Calculated properties

Task: estimate the PBEsol ΔSCF on r2SCAN+rVV10 geometries result for a surface Co atom (bonded to 9 Co, and to Si of the adsorbate; 0.1 Å above the adsorbate-free surface's top heavy atom; one of 2 alike) beside reacted SiHMe3 (split into C3H9Si (on Co) and H (on Co)) on bare Co(0001) (coverage 1.19 per nm²) (remark: its lab check passed, but had no case like this; other products may be lower; about the mean of a spin-split line).
Answer: ΔBE(Co 2p3/2) vs. the substrate peak -0.19 eV

Task: estimate the r2SCAN ΔSCF on r2SCAN+rVV10 geometries result for a surface Co atom (bonded to 7 Si, and to Si of the adsorbate; 0.4 Å below the adsorbate-free surface's top heavy atom) beside reacted SiHCl3 (split into Cl2Si (on Co and Si), H (on Si) and Cl (on Co and Si)) on bare CoSi2(111), ending in a Si-Co-Si trilayer (coverage 0.91 per nm²) (remark: its lab check passed, but had no case like this; other products may be lower).
Answer: ΔBE(Co 2p3/2) vs. the substrate peak 0.39 eV, initial-state contribution to the Co 2p3/2 core-level shift relative to the substrate peak 0.43 eV and screening component of the substrate-referenced cobalt 2p3/2 binding-energy shift -0.04 eV